First-principles data

AgVTeO5 (P21/c) by r2SCAN meta-GGA → mean Bader basin volume (Ag) 18.1 Å³, mean Bader basin volume (V) 7.6 Å³, mean Bader basin volume (Te) 15.5 Å³, mean Bader basin volume (O) 14.0 Å³
intermetallic CaMg4Rh (Pmma, orthorhombic) by r2SCAN meta-GGA → mean Bader basin volume (Ca) 17.3 Å³, mean Bader basin volume (Mg) 15.9 Å³, mean Bader basin volume (Rh) 57.2 Å³
RbLiPbBr4 (rubidium lithium lead bromide) (P21/m, monoclinic) by r²SCAN+rVV10 → mean Bader basin volume (Rb) 29.4 Å³, mean Bader basin volume (Li) 3.5 Å³, mean Bader basin volume (Pb) 25.2 Å³, mean Bader basin volume (Br) 40.3 Å³
LiNbF6 (lithium niobium fluoride) (R-3, rhombohedral) by r2SCAN meta-GGA → mean Bader basin volume (Li) 2.9 Å³, mean Bader basin volume (Nb) 8.5 Å³, mean Bader basin volume (F) 15.5 Å³